First-principles data

Within r2SCAN+D3(BJ)-ATM+SOC, MgZn2SeTe2 (space group Imm2) is found to have a calculated band gap Eg of 2.02 eV.
Within HISS, Ge3Si6C (space group No. 8) (+3% [001] uniaxial strain, lateral dimensions fixed) is found to have a calculated band gap Eg of 0.85 eV.
Pd4PtAg4 (space group No. 139) (uniaxial strain ε = +2% along [001]) was studied in HISS, where its calculated band gap Eg equals 0.00 eV.
Sc3Pd2Ru (space group No. 123) was studied in GGA-PBEsol, where its calculated band gap Eg equals 0.00 eV.
Within r2SCANh, AgInTe2O8 (space group No. 12) is found to have a calculated band gap Eg of 1.26 eV.
Li2GaBS4 (space group No. 82) was studied in DD-RSH-CAM, where its calculated band gap Eg equals 4.69 eV.
Cs2K2GaI5 (space group No. 5) was studied in HSE, where its calculated band gap Eg equals 3.89 eV.
Within HSE, Cs2RbNa3As2 (space group R-3m) is found to have a calculated band gap Eg of 0.62 eV.